Crystal  Symmetry  Theory  Result
KSb₂  C2/m, #12  r²SCAN+rVV10  volume 35.0 Å³ per atom
K₅BiO₅  C2, #5  DFT-r2SCAN  electron density of states mass 0.55 m_e; effective density of conduction states at 300 K 1e+19 per cm³; distance to the next conduction band 1.83 eV; hole mass 5.0 m_e; hole density of states mass 12 m_e; effective density of valence states at 300 K 1e+21 per cm³
Ba₃Mo₂O₈  C2, #5  r²SCAN+U  electron mass (along b) 4.1 m_e; electron mass (at 21° from c) 5.8 m_e; electron mass (at 21° from the normal to the bc plane) 39 m_e
Mg₂Ga₆Al  Amm2, #38  DFT-r2SCAN  interband ε2 (0.5 eV) 293; interband ε2 (0.75 eV) 183; interband ε2 (1 eV) 113; interband ε2 (1.25 eV) 85; interband ε2 (1.5 eV) 53; interband ε2 (2 eV) 24